* ScTeBr (space group Pmmn): rev-vdW-DF2 cell volume per atom 30.1 Å^3/atom
* LiSr6Al6TaO18 (space group R-3, no. 148): r²SCAN cell volume per atom 13.8 Å^3/atom
* SrAg4In8 (space group I4/mmm, no. 139): r²SCAN cell volume per atom 23.1 Å^3/atom
* GaAl2C (space group P3m1, no. 156): GGA-PBEsol cell volume per atom 13.9 Å^3/atom
* Pd5AuGe (space group P4/mmm, no. 123): r²SCAN cell volume per atom 15.9 Å^3/atom
* CsIn(TeO3)BrCl (space group P2_1/c, no. 14): HSE cell volume per atom 26.8 Å^3/atom
* La2ZrTiO4N2 (space group Pc, no. 7): r²SCAN cell volume per atom 13.3 Å^3/atom
* Co7Si12O24Cl14 (space group P-3, no. 147): r2SCAN+U+rVV10 cell volume per atom 16.9 Å^3/atom
* AcTaO4 (space group Pnma, no. 62): r²SCAN cell volume per atom 14.3 Å^3/atom
* Ga11Ti2V11O48 (space group P1, no. 1): r²SCAN cell volume per atom 9.8 Å^3/atom
* CuBe2BS4 (space group Pmn2_1, no. 31): GGA-PBEsol cell volume per atom 14.0 Å^3/atom
* CsInWO4Br2 (space group C2/m): HSE cell volume per atom 25.2 Å^3/atom